Simulation summary

Formula; System; Theory; Remark; IR band intensity per simulation cell (electric field along the surface normal) [km/mol]
α-cristobalite SiO₂(101) with a single-silanol density of 4.9 nm⁻²; "band of the bend of OH bonded to Sn (the lower in wavenumber of 2 such; 2 modes per cell) at the reacting site before the step Sn-O-H* + HfCl4 → Sn-O-HfCl3* + HCl (earlier: SnCl4 binds at O-H and loses Cl as HCl, then H2O replaces the grafted group's Cl with OH, releasing HCl (three times)), lateral cell size 1.6 nm²"; rev-vdW-DF2; not checked against measurements; 28